Simulation summary

Formula & Symmetry & Method & Polycrystalline shear modulus in the Voigt-Reuss-Hill approximation [GPa] & Aggregate Young's modulus Y (VRH) [GPa] & c11 [GPa] & c12 [GPa] & c13 [GPa] & c33 [GPa] \\
\hline
AlSiS3 & P-31m, no. 162 & SevenNet-0 (machine-learned potential) & 32.12 & 81.94 & 130.7 & 56.24 & 32.83 & 74.04 \\